Relaxed structures from a DFT study of As on Ga's site at the P core of the perfect 60° dislocation in GaP (F-43m)

They can include metastable forms and reference structures, such as a clean host or a free molecule. Learned potentials proposed many of the starting structures, and made any amorphous part.

The defect in the dipole's cell (AsGa287P288, charge -2), relaxed in r2SCAN:
576
Lattice="18.2202 -18.9769 -0.8794 21.7806 18.9769 0.4988 0 0 15.4207" pbc="T T T"
P 23.834 -0.405 -0.214
P 22.114 -3.56 0.009
Ga 17.61 -2.766 -0.008
Ga 24.332 -2.743 0.012
P 20.062 -6.724 0.148
Ga 22.28 -5.927 0.131
P 15.457 -3.603 0.074
P 19.886 -16.218 0.175
Ga 15.504 -15.424 0.237
Ga 22.19 -15.444 0.153
P 22.321 -13.059 0.206
Ga 17.868 -12.255 0.241
Ga 24.586 -12.269 0.235
P 17.905 -9.891 0.246
P 24.627 -9.872 0.217
Ga 20.122 -9.092 0.204
P 26.879 -6.629 0.196
Ga 15.627 -5.953 0.205
P 29.175 -3.272 0.166
P 10.641 -0.627 0.215
P 15.653 -13.061 0.3
Ga 26.879 -9.047 0.259
Ga 29.136 -5.723 0.258
Ga 11.161 -2.91 0.35
Ga 13.518 -9.123 0.358
P 13.46 -6.791 0.358
Ga 31.644 -2.61 0.448
P 11.323 -9.898 0.483
Ga 9.09 -6.107 0.58
P 38.916 -0.424 0.617
P 32.302 -0.309 0.646
Ga 34.593 0.408 0.624
P 6.879 -6.794 0.697
P 9.061 -3.806 0.681
Ga 4.977 -2.766 0.827
P 35.067 2.753 0.795
Ga 33.11 6.76 0.924
P 5.535 -0.444 1.011
Ga 7.873 0.339 1.029
Ga 1.19 0.414 0.993
Ga 30.888 3.791 0.967
P 30.889 6.095 1.03
P 8.516 2.658 1.11
Ga 28.666 9.868 1.131
P 28.724 3.031 1.188
Ga 10.932 3.345 1.244
P 10.893 5.798 1.22
Ga 26.494 6.815 1.231
P 13.136 9.101 1.238
P 26.455 9.137 1.235
P 24.336 5.942 1.323
Ga 13.138 6.68 1.29
P 19.876 9.078 1.335
Ga 15.393 9.887 1.306
Ga 22.092 9.879 1.312
P 22.142 12.242 1.334
P 15.451 12.274 1.305
Ga 17.72 13.038 1.348
Ga 24.355 13.062 1.297
P 15.636 2.74 1.43
Ga 24.477 3.586 1.384
P 17.702 5.919 1.37
Ga 19.92 6.712 1.368
P 17.917 15.404 1.399
P 24.526 15.417 1.368
Ga 20.195 16.214 1.414
P 13.852 -0.494 1.519
P 22.316 2.752 1.469
Ga 17.851 3.548 1.456
Ga 16.009 0.379 1.605
P 20.513 -0.42 1.691
P 27.154 -0.33 1.703
Ga 22.686 0.402 1.676
Ga 29.114 0.819 1.757
P 18.748 -3.573 1.941
Ga 20.938 -2.766 1.908
P 25.57 -3.499 1.982
Ga 14.329 -2.803 1.978
Ga 27.831 -2.622 2.02
P 16.558 -16.232 2.148
Ga 18.807 -15.414 2.112
Ga 21.207 -12.26 2.136
P 21.248 -9.884 2.132
Ga 23.485 -9.083 2.134
P 16.737 -6.742 2.134
P 23.444 -6.703 2.074
Ga 18.929 -5.935 2.068
Ga 25.68 -5.877 2.099
P 18.963 -13.047 2.16
Ga 14.59 -12.249 2.242
P 28 -9.9 2.204
Ga 16.804 -9.098 2.179
P 30.265 -6.601 2.214
P 14.608 -9.904 2.272
Ga 12.358 -6.021 2.296
Ga 32.556 -5.874 2.346
P 12.229 -3.696 2.268
Ga 10.218 -9.15 2.43
P 32.722 -3.495 2.385
Ga 35.066 -2.747 2.449
P 10.187 -6.837 2.482
P 35.616 -0.419 2.544
Ga 5.836 -5.975 2.645
Ga 37.886 0.4 2.55
Ga 31.342 0.651 2.614
P 5.92 -3.637 2.739
Ga 8.124 -2.96 2.671
Ga 34.082 3.623 2.745
P 34.169 5.961 2.83
P 2.227 -0.401 2.917
Ga 4.519 0.402 2.941
P 31.884 2.935 2.86
P 8.739 -0.69 2.986
P 5.033 2.744 2.987
Ga 7.377 3.485 3.033
Ga 29.796 6.824 2.984
P 29.772 9.137 3.035
Ga 27.66 3.774 3.129
P 7.476 5.883 3.054
P 27.594 6.088 3.145
Ga 9.758 6.646 3.127
Ga 12.011 9.946 3.146
P 12.18 2.629 3.215
P 14.309 5.898 3.242
P 16.521 9.083 3.242
P 23.184 9.088 3.234
Ga 25.375 9.915 3.174
P 25.404 12.255 3.211
Ga 12.617 0.262 3.344
P 25.579 2.798 3.317
Ga 14.418 3.508 3.314
P 21.04 5.921 3.3
Ga 16.549 6.703 3.282
Ga 23.235 6.73 3.252
Ga 18.762 9.87 3.261
P 18.824 12.239 3.272
Ga 21.063 13.042 3.27
P 21.262 15.404 3.327
Ga 23.508 16.239 3.31
P 19.006 2.751 3.406
Ga 21.197 3.558 3.383
P 17.178 -0.423 3.581
P 23.834 -0.405 3.641
Ga 19.358 0.394 3.581
Ga 25.988 0.463 3.586
Ga 17.605 -2.766 3.845
P 15.45 -3.6 3.927
P 22.114 -3.561 3.864
Ga 24.332 -2.743 3.867
P 19.872 -16.212 4.039
Ga 22.159 -15.419 4.041
P 20.063 -6.728 4.003
P 26.878 -6.635 4.049
Ga 22.28 -5.928 3.986
P 29.173 -3.276 4.02
Ga 15.509 -15.424 4.091
P 22.311 -13.044 4.072
Ga 17.871 -12.257 4.098
Ga 24.58 -12.271 4.095
P 17.906 -9.893 4.101
P 24.625 -9.874 4.073
Ga 20.124 -9.098 4.06
Ga 26.878 -9.054 4.113
Ga 15.623 -5.951 4.06
Ga 29.134 -5.727 4.112
P 10.643 -0.653 4.101
P 15.655 -13.062 4.154
Ga 13.516 -9.118 4.212
P 13.455 -6.785 4.211
Ga 11.168 -2.923 4.229
P 11.32 -9.891 4.337
Ga 31.64 -2.612 4.301
Ga 9.095 -6.122 4.444
P 6.878 -6.788 4.548
P 38.921 -0.421 4.47
P 32.301 -0.31 4.501
Ga 34.591 0.409 4.477
P 9.078 -3.83 4.564
P 35.071 2.752 4.649
Ga 4.975 -2.753 4.692
Ga 30.889 3.79 4.822
Ga 33.109 6.765 4.778
P 5.527 -0.435 4.882
Ga 7.872 0.309 4.908
Ga 1.195 0.418 4.851
P 30.891 6.094 4.885
P 8.5 2.64 4.97
P 28.725 3.03 5.043
Ga 28.665 9.873 4.983
Ga 10.916 3.335 5.102
P 10.886 5.789 5.077
Ga 13.132 6.673 5.146
Ga 26.494 6.817 5.085
P 13.134 9.096 5.093
P 26.455 9.141 5.088
Ga 24.479 3.587 5.238
P 17.697 5.916 5.223
P 24.338 5.943 5.177
Ga 19.917 6.711 5.221
P 19.875 9.078 5.189
Ga 15.391 9.884 5.16
Ga 22.092 9.881 5.167
P 22.143 12.244 5.189
P 15.452 12.272 5.158
Ga 17.722 13.038 5.2
Ga 24.356 13.067 5.153
P 24.528 15.422 5.226
P 15.625 2.734 5.28
P 22.319 2.753 5.324
Ga 17.843 3.545 5.307
P 17.923 15.404 5.25
Ga 20.206 16.215 5.263
P 13.841 -0.5 5.382
P 20.512 -0.42 5.546
Ga 15.998 0.374 5.464
Ga 22.686 0.402 5.531
P 27.155 -0.331 5.558
Ga 29.115 0.819 5.618
P 18.747 -3.573 5.794
P 25.57 -3.5 5.836
Ga 14.33 -2.804 5.84
Ga 20.937 -2.767 5.762
P 23.444 -6.703 5.929
Ga 18.929 -5.935 5.922
Ga 27.831 -2.623 5.874
P 16.558 -16.232 6.008
Ga 18.807 -15.413 5.982
P 18.962 -13.047 6.021
Ga 21.206 -12.259 6.008
P 21.247 -9.883 5.993
Ga 16.804 -9.098 6.033
Ga 23.484 -9.083 5.992
P 16.736 -6.742 5.987
Ga 25.68 -5.878 5.953
Ga 14.591 -12.25 6.095
P 14.609 -9.905 6.123
P 27.999 -9.901 6.059
P 30.265 -6.601 6.068
P 12.235 -3.705 6.141
Ga 12.359 -6.027 6.158
Ga 32.556 -5.875 6.198
P 32.721 -3.495 6.236
Ga 10.218 -9.152 6.291
Ga 35.064 -2.748 6.299
P 10.187 -6.84 6.352
P 35.614 -0.42 6.396
Ga 37.883 0.4 6.402
Ga 5.836 -5.975 6.498
Ga 8.127 -2.961 6.54
Ga 31.344 0.651 6.47
P 5.921 -3.637 6.595
Ga 34.082 3.622 6.597
P 31.884 2.935 6.715
P 34.169 5.961 6.682
P 2.22 -0.401 6.777
Ga 4.51 0.405 6.808
Ga 29.796 6.823 6.836
P 8.736 -0.69 6.885
P 5.03 2.745 6.851
Ga 7.375 3.482 6.894
P 7.475 5.881 6.912
P 29.772 9.136 6.886
Ga 27.66 3.773 6.983
P 27.593 6.087 6.998
Ga 9.757 6.644 6.983
Ga 12.01 9.945 7
Ga 25.374 9.915 7.028
P 12.176 2.624 7.069
P 14.307 5.896 7.097
Ga 16.548 6.701 7.137
Ga 23.235 6.73 7.106
P 16.521 9.082 7.096
P 23.184 9.087 7.088
Ga 18.761 9.868 7.115
P 18.822 12.238 7.126
P 25.404 12.255 7.066
Ga 21.062 13.041 7.124
Ga 12.601 0.253 7.211
P 25.579 2.797 7.172
Ga 14.414 3.505 7.167
Ga 21.197 3.557 7.235
P 21.04 5.92 7.153
P 21.259 15.404 7.182
Ga 23.503 16.239 7.167
P 19.006 2.75 7.255
P 17.176 -0.424 7.437
Ga 19.356 0.394 7.436
Ga 25.989 0.462 7.441
P 23.834 -0.406 7.495
P 22.113 -3.561 7.718
Ga 17.609 -2.766 7.7
Ga 24.332 -2.744 7.721
Ga 22.28 -5.927 7.84
P 15.456 -3.601 7.784
P 19.883 -16.218 7.904
Ga 15.504 -15.424 7.948
Ga 22.188 -15.44 7.928
P 22.318 -13.057 7.938
P 24.627 -9.872 7.929
Ga 20.122 -9.092 7.916
P 20.062 -6.725 7.858
P 26.879 -6.63 7.903
Ga 15.626 -5.952 7.916
P 29.175 -3.273 7.874
P 15.653 -13.061 8.009
Ga 17.868 -12.255 7.955
Ga 24.585 -12.27 7.956
P 17.904 -9.891 7.956
Ga 26.879 -9.048 7.966
Ga 29.136 -5.723 7.965
P 10.634 -0.657 8.01
Ga 13.52 -9.127 8.066
P 13.462 -6.796 8.064
Ga 11.162 -2.928 8.096
P 11.323 -9.9 8.191
Ga 31.644 -2.611 8.155
Ga 9.089 -6.111 8.311
P 38.907 -0.425 8.322
Ga 34.594 0.408 8.332
P 6.878 -6.799 8.396
P 9.062 -3.813 8.45
P 32.303 -0.309 8.356
Ga 4.97 -2.765 8.549
P 35.068 2.753 8.504
Ga 33.11 6.758 8.632
P 5.514 -0.443 8.745
Ga 1.177 0.416 8.706
Ga 30.888 3.79 8.676
P 30.889 6.094 8.739
Ga 7.846 0.327 8.791
P 8.509 2.647 8.831
Ga 28.666 9.865 8.834
P 28.724 3.03 8.898
P 10.891 5.795 8.933
Ga 26.493 6.813 8.938
P 13.135 9.099 8.948
P 26.454 9.136 8.94
Ga 10.928 3.341 8.961
P 24.336 5.941 9.03
Ga 13.137 6.676 9.003
P 19.875 9.077 9.043
Ga 15.392 9.885 9.014
Ga 22.091 9.879 9.021
P 22.14 12.241 9.043
P 15.449 12.273 9.012
Ga 24.352 13.062 9.009
P 15.635 2.736 9.129
Ga 24.477 3.585 9.093
P 17.701 5.917 9.076
Ga 19.919 6.71 9.075
Ga 17.718 13.037 9.053
P 17.914 15.403 9.102
P 24.521 15.417 9.081
Ga 20.192 16.213 9.113
P 13.837 -0.496 9.246
P 22.316 2.752 9.178
Ga 17.85 3.546 9.158
Ga 15.998 0.375 9.321
P 20.513 -0.421 9.4
P 27.154 -0.33 9.413
Ga 22.686 0.402 9.385
Ga 29.115 0.818 9.472
P 18.749 -3.572 9.65
Ga 20.939 -2.767 9.617
P 25.57 -3.499 9.692
Ga 14.336 -2.802 9.694
Ga 27.832 -2.622 9.73
Ga 18.802 -15.414 9.834
P 21.246 -9.879 9.846
Ga 23.485 -9.081 9.845
P 16.738 -6.742 9.843
P 23.445 -6.701 9.783
Ga 18.929 -5.933 9.778
Ga 25.681 -5.877 9.808
P 16.554 -16.231 9.862
P 18.961 -13.046 9.875
Ga 21.204 -12.254 9.86
P 28.005 -9.883 9.912
Ga 16.803 -9.098 9.889
P 30.268 -6.591 9.922
Ga 14.59 -12.251 9.952
P 14.609 -9.906 9.98
Ga 12.366 -6.042 10.01
P 12.252 -3.723 9.985
Ga 10.219 -9.164 10.141
Ga 32.56 -5.869 10.054
P 32.724 -3.491 10.093
P 10.193 -6.854 10.199
Ga 35.068 -2.746 10.156
Ga 5.834 -5.999 10.344
P 35.615 -0.418 10.253
Ga 37.884 0.4 10.26
Ga 31.343 0.651 10.325
Ga 8.087 -2.941 10.433
P 5.894 -3.67 10.452
Ga 34.081 3.621 10.454
P 34.168 5.959 10.539
P 2.192 -0.412 10.627
P 31.883 2.935 10.571
Ga 4.483 0.36 10.68
P 5.08 2.707 10.732
Ga 29.794 6.822 10.692
P 29.77 9.135 10.742
P 8.732 -0.636 10.819
Ga 7.453 3.499 10.788
Ga 27.659 3.773 10.838
P 7.492 5.896 10.771
Ga 9.774 6.669 10.839
P 12.205 2.652 10.925
P 27.591 6.088 10.854
P 23.179 9.08 10.942
Ga 25.371 9.904 10.88
Ga 12.018 9.959 10.853
P 25.397 12.24 10.92
P 25.578 2.797 11.027
Ga 14.436 3.514 11.015
P 14.319 5.907 10.951
P 21.037 5.917 11.009
Ga 16.556 6.705 10.989
Ga 23.233 6.724 10.96
P 16.523 9.086 10.951
Ga 18.761 9.868 10.969
P 18.817 12.237 10.979
Ga 21.053 13.035 10.977
P 21.238 15.398 11.031
Ga 23.477 16.228 11.014
Ga 12.599 0.279 11.073
P 19.003 2.749 11.112
Ga 21.195 3.555 11.091
P 17.181 -0.424 11.29
Ga 19.36 0.394 11.29
Ga 25.988 0.462 11.296
P 23.834 -0.405 11.35
P 15.459 -3.603 11.639
P 22.114 -3.56 11.574
Ga 17.611 -2.766 11.557
Ga 24.333 -2.743 11.577
P 20.062 -6.724 11.714
Ga 22.28 -5.926 11.696
P 29.175 -3.272 11.731
P 19.881 -16.216 11.751
Ga 15.503 -15.424 11.803
Ga 22.181 -15.432 11.753
P 22.318 -13.051 11.784
Ga 17.867 -12.255 11.809
Ga 24.585 -12.264 11.806
P 17.905 -9.891 11.812
P 24.627 -9.868 11.784
Ga 20.122 -9.092 11.771
Ga 26.88 -9.046 11.823
P 26.88 -6.629 11.76
Ga 15.627 -5.953 11.771
Ga 29.136 -5.722 11.822
P 15.652 -13.062 11.865
Ga 13.519 -9.127 11.924
P 13.463 -6.796 11.924
Ga 11.18 -2.935 11.921
P 10.654 -0.665 11.888
P 11.322 -9.9 12.048
Ga 31.644 -2.61 12.012
Ga 9.092 -6.137 12.151
P 38.913 -0.422 12.182
P 32.304 -0.309 12.212
Ga 34.593 0.408 12.189
P 6.874 -6.797 12.256
P 9.091 -3.843 12.27
Ga 4.816 -2.916 12.387
P 35.067 2.752 12.36
Ga 30.887 3.791 12.532
Ga 33.109 6.758 12.489
P 5.374 -0.691 12.551
Ga 1.183 0.416 12.564
P 30.888 6.095 12.595
As 7.645 0.456 12.652
P 8.732 2.761 12.689
Ga 28.664 9.866 12.693
P 28.723 3.031 12.752
Ga 11.024 3.473 12.815
P 10.951 5.887 12.787
Ga 26.492 6.814 12.795
P 13.158 9.139 12.802
P 26.452 9.136 12.798
Ga 24.477 3.585 12.948
P 17.695 5.913 12.933
P 24.335 5.941 12.887
Ga 13.176 6.734 12.857
Ga 19.912 6.701 12.931
P 19.861 9.063 12.9
Ga 15.409 9.908 12.87
Ga 22.074 9.853 12.877
P 22.104 12.205 12.899
P 15.46 12.289 12.869
Ga 17.727 13.046 12.911
Ga 24.308 12.996 12.862
P 24.408 15.326 12.934
P 15.63 2.737 12.991
P 22.316 2.752 13.034
Ga 17.845 3.543 13.017
P 17.921 15.409 12.961
Ga 20.2 16.216 12.974
P 13.853 -0.502 13.087
Ga 16.008 0.377 13.172
Ga 22.687 0.402 13.241
P 20.514 -0.42 13.255
P 27.154 -0.33 13.268
Ga 29.116 0.816 13.311
P 18.749 -3.572 13.506
P 25.57 -3.499 13.548
Ga 14.338 -2.807 13.549
Ga 20.939 -2.766 13.473
P 23.445 -6.701 13.639
Ga 18.93 -5.933 13.633
Ga 27.832 -2.621 13.585
P 16.555 -16.231 13.717
Ga 18.802 -15.413 13.683
P 18.961 -13.046 13.728
Ga 21.205 -12.254 13.708
P 21.247 -9.879 13.7
Ga 16.803 -9.098 13.744
Ga 23.485 -9.081 13.701
P 16.738 -6.742 13.699
Ga 25.681 -5.876 13.664
Ga 14.589 -12.251 13.807
P 14.609 -9.906 13.837
P 28.006 -9.883 13.771
P 30.268 -6.591 13.781
P 12.245 -3.711 13.837
Ga 12.362 -6.033 13.865
Ga 32.56 -5.868 13.911
P 32.724 -3.491 13.95
Ga 10.219 -9.16 13.999
Ga 35.068 -2.746 14.014
P 10.191 -6.849 14.054
P 35.615 -0.418 14.111
Ga 37.884 0.4 14.118
Ga 5.835 -5.995 14.215
Ga 8.095 -2.951 14.198
Ga 31.34 0.65 14.18
P 5.897 -3.663 14.288
Ga 34.08 3.621 14.31
P 31.882 2.935 14.426
P 34.168 5.959 14.395
P 8.73 -0.657 14.505
P 2.212 -0.415 14.482
Ga 4.516 0.346 14.469
P 5.085 2.701 14.524
Ga 29.794 6.823 14.549
Ga 7.451 3.501 14.562
P 7.493 5.896 14.616
P 29.77 9.136 14.599
Ga 27.659 3.773 14.694
P 27.592 6.088 14.71
Ga 9.774 6.669 14.691
Ga 25.372 9.905 14.741
Ga 12.018 9.959 14.712
P 12.211 2.657 14.782
P 14.322 5.913 14.808
Ga 23.233 6.725 14.818
P 16.524 9.089 14.808
P 23.18 9.08 14.799
Ga 18.762 9.869 14.828
P 18.818 12.238 14.839
P 25.398 12.242 14.776
Ga 21.055 13.035 14.839
Ga 12.634 0.284 14.907
P 25.577 2.798 14.883
Ga 14.438 3.522 14.888
Ga 21.195 3.556 14.948
P 21.038 5.918 14.865
Ga 16.557 6.709 14.85
P 21.241 15.399 14.899
Ga 23.48 16.228 14.885
P 19.004 2.75 14.97
P 17.183 -0.423 15.145
Ga 19.361 0.394 15.146
Ga 25.988 0.463 15.151
